{"formula": "Y3AlN2", "sg": "P6_3/mmc", "xc": "r2SCAN meta-GGA", "ΔE_f [eV atom⁻¹]": -1.36}
{"formula": "Sc3ZrC3N", "sg": "Pm-3m", "xc": "r2SCAN meta-GGA", "ΔE_f [eV atom⁻¹]": -0.90}
{"formula": "rock-salt MgS", "sg": "Fm-3m", "xc": "r²SCAN+U+rVV10", "ΔE_f [eV atom⁻¹]": -1.70, "experiment": "formation enthalpy -348 kJ/mol (niningerite, 298.15 K)"}
{"formula": "ZnNi4O8", "sg": "Imm2", "xc": "r²SCAN+U", "ΔE_f [eV atom⁻¹]": -0.96}